First-principles data

Formula; Symmetry; System; Theory; Remark; Result
Te solute at the CSL-matched Cu(111)‖Ru(0001) interface; -; lowest-energy site, 1 solute atom per 0.72 nm², 13:12 coincidence of surface unit cells, 16.1° in-plane rotation, Ru strained by -2.7% and -2.7%; r²SCAN; an idealized interface, with no sites tried inside the Ru; "shortest Te-Cu distance from the solute 2.52 Å; shortest Te-Ru distance from the solute 2.60 Å; Bader charge of the Te solute -0.06 e; Voronoi volume of the Te solute 13.6 Å³"
an extra Ti atom in amorphous SiOₓ with x = 1.5; -; charge +1, mean over cells' lowest sites; r²SCAN; "the glass is a bond-switching model; charge or spin leaves the guest in some cells"; net spin moment 2 μB
α-quartz silica; P3_221; Hf–F defect pair (Hf_Si–F_O), net magnetization 0 μB (q = +1), 1 μB (q = 0), metastable geometry for q = 0; HSE06 + one-dimensional multiphonon theory; "it has rearranged away from the named sites; one charge is never the lowest (negative U); the carrier changes its orbital on the way; one vibration describes it poorly; from an extrapolated curve; near or past the s-wave limit, so it only shows fast capture; such values missed their lab check badly, and real capture can be far faster"; "direct multiphonon capture cross-section at 300 K (electron capture at charge +1) 1.6e-12 cm²; direct multiphonon capture cross-section at 150 K (electron capture at charge +1) 3.4e-12 cm²; direct multiphonon capture cross-section at 450 K (electron capture at charge +1) 9.8e-13 cm²; direct multiphonon capture coefficient at 300 K (electron capture at charge +1) 2.6e-05 cm³/s; activation energy of the capture cross-section near 300 K (electron capture at charge +1) -0.03 eV"
α-aluminum oxide; R-3c; Sc-on-Al substitution, lowest-energy configuration for each charge state; HSEsol; "the supercell may bias an open shell's anisotropy; not checked against measurements"; "slope of the formation energy with tensile biaxial strain in the (001) plane (charge -1, Fermi level at the valence band top) -400 meV/%; slope of the formation energy with tensile strain under uniaxial stress along [100] (charge -1, Fermi level at the valence band top, minimum over orientations) -147 meV/%; slope of the formation energy with tensile strain under uniaxial stress along [100] (charge -1, Fermi level at the valence band top, maximum over orientations) -130 meV/%"
C2H6 adsorbed on Al-terminated Ni2Al3(10-11); -; -; rev-vdW-DF2; -; "C-H bond length within the adsorbate 1.10 Å; C-C bond length within the adsorbate 1.52 Å"
H-passivated 4H-SiC(0001) with one H per top-layer Si atom; -; band of the symmetric C-H stretch of CH3 bonded to N (6 modes per cell) at the reacting site after the step Si-H* + Hf(NMe2)4 → Si-Hf(NMe2)3* + HNMe2, cell area 1.0 nm²; r2SCAN+rVV10; "not checked against measurements; the product may have lower forms"; infrared intensity (per cell, field normal to the surface) 42 km/mol
hydroxylated rutile SnO2(110), with 4.7 terminal OH and 4.7 bridging OH per nm²; -; etch step *Sn + *OH + HCl(g) + H2O(g) → *Sn-Cl + H2O(g) + H2O(g) (HCl turning OH into H2O, with H2O as the proton's relay), 1.29 nm² surface cell; RPBE//r2SCAN+rVV10; "not checked against measurements; sensitive to the slab's thickness"; "co-adsorption energy of both molecules before reaction (negative if bound) -0.33 eV; reaction energy (from the separated reactants to the separated products) -0.29 eV; reaction energy (from the separated reactants to the adsorbed products, before desorption) -0.51 eV; desorption energy of both gaseous products 0.22 eV"
anatase titanium dioxide; I4_1/amd; interstitial Ni, at the lowest point of the migration energy curve; r²SCAN; "a rival form or path lies close; not checked against measurements"; "relaxation volume (charge +2, Fermi level at the valence band top) 6.8 Å³; relaxation volume (charge +2, Fermi level at the conduction band bottom) 5.7 Å³"
Co diffusion along the (11-23)[1-100] symmetric tilt grain boundary in hcp Ru; -; -; RPBE; the same calculation in r2SCAN missed its lab check; segregation energy from its most stable site in bulk Ru (negative if bound) -0.24 eV
InGaZnO4 with an amorphous structure; -; "O atom (bonded to 1 In and 2 Ga; to 3 Ga without the defect; 2.63 Å from the defect) at an O vacancy holding one H (charge -1; as H on metal; the missing O was bonded to 1 In, 1 Ga and 1 Zn; nearest metals Zn at 1.7 Å, In at 1.9 Å, Ga at 2.3 Å, Ga at 2.6 Å and Ga at 3.1 Å)"; HSE06 on r2SCAN geometries; "such values missed their lab check; a learned potential made the glass; it may ionize in a larger cell; metals trap two of the electrons, and in HSE06 such forms are almost never as stable as charge +1"; quadrupole coupling C_Q of ¹⁷O 5.72 MHz
beta-silicon nitride; P6_3/m; Mg–Hf defect pair (Mg_Si–Hf_Si), charge -1, spin 1/2, about Cs symmetry, nucleus: Si with 4 N at 1.73 to 1.75 Å, 3.23 Å from the atom with the most spin, mean of 2 alike; DD-PBE0 on HSE06 geometries; -; net spin on the atom (in its Voronoi cell) -0.001 electrons
F on O's site in amorphous In-Ga-Zn oxide (In:Ga:Zn = 5:1:6); -; mean over sites; HISS + transition-state theory with r2SCAN prefactors; "a learned potential made the glass; not checked against measurements; a lower hop is often missed; one hop doesn't show how mobile it is"; "log10 of the lowest-barrier hop's rate per second (charge +1, F moves to another place, at 100 °C) -11.6; log10 of the lowest-barrier hop's rate per second (charge +1, F moves to another place, at 250 °C) -4.6; log10 of the lowest-barrier hop's rate per second (charge +1, F moves to another place, at 400 °C) -0.8"
shorted capacitor of polar (Pca21) Hf0.5Zr0.5O2 (001) on Ti-ended TiN(111) and under Ir(111); -; 8 cation planes thick, ordered alloy, rock-salt TiN and fcc Ir strained to fit the film, abrupt single-domain model, polarization counted from cubic fluorite, polarized away from the top interface, planes counted from the interface that the polarization points away from; r2SCAN+rVV10; "not checked against measurements; the top electrode is strained by up to 6.9%; the film became distorted at an interface"; "mean cation Bader charge in cation plane 1 2.59 e; mean cation Bader charge in cation plane 2 2.67 e; mean cation Bader charge in cation plane 3 2.67 e; mean cation Bader charge in cation plane 4 2.67 e; mean cation Bader charge in cation plane 5 2.67 e; mean cation Bader charge in cation plane 6 2.65 e"
gaseous NiBr2; -; name: nickel dibromide; G0W0@ωB97X-D3(BJ)//ωB97X-D3(BJ); not checked against measurements; "binding energy of occupied level 7 (counted from the highest, with levels of like energy grouped) 12.4 eV; binding energy of occupied level 8 (counted from the highest, with levels of like energy grouped) 13.2 eV; binding energy of occupied level 9 (counted from the highest, with levels of like energy grouped) 14.5 eV; binding energy of occupied level 10 (counted from the highest, with levels of like energy grouped) 14.5 eV; binding energy of occupied level 11 (counted from the highest, with levels of like energy grouped) 15.5 eV; binding energy of occupied level 12 (counted from the highest, with levels of like energy grouped) 15.7 eV"
amorphous oxide with a metal composition of In:Ga:Zn = 2:1:2; -; "In atom (bonded to 6 O; 3.74 Å from the defect) at interstitial H (charge -1; as H on metal; nearest metals Zn at 1.7 Å, Zn at 1.7 Å, In at 3.2 Å, In at 3.2 Å and Zn at 3.5 Å)"; r²SCAN; "not checked against measurements; a learned potential made the glass; usually not the lowest form at this charge; without the cell's charged background, about 0.2 eV higher per unit of positive charge; with the core hole its sign may differ"; "initial-state In 1s binding-energy shift (relative to its element's mean in the defect-free film) 0.01 eV; initial-state In 1s binding-energy shift (relative to the same atom without the defect) -0.06 eV"
monoclinic hafnia; P2_1/c; Zr–In defect pair (Zr_Hf–In_Hf), charge -1, atom: In with 7 O at 2.10 to 2.39 Å, part of the defect; PBEsol ΔSCF on r2SCAN geometries; such values missed their lab check, which had only other elements; core-level In 3d binding-energy shift (relative to In on Hf's site at charge -1) 0.01 eV